DFT results

1. tetragonal MgCdSi2As4 in I-4: r²SCAN band gap's slope at 300 K (by vibrations at a fixed lattice) -0.37 meV/K, band gap's zero point shift (by vibrations at a fixed lattice) -63 meV, band gap's shift at 300 K (by vibrations at a fixed lattice) -139 meV
2. rhombohedral Ge4Te3Se in R3m: r²SCAN band gap's slope at 300 K (by vibrations at a fixed lattice) -0.09 meV/K, band gap's zero point shift (by vibrations at a fixed lattice) -16 meV, band gap's shift at 300 K (by vibrations at a fixed lattice) -36 meV